Computed values

Crystal  Symmetry  Case  Functional  Calculated smallest direct gap [eV]
Ge1 In4 S3(100) surface  Pmmn  5.5 Å film  DFT-PBEsol  0.672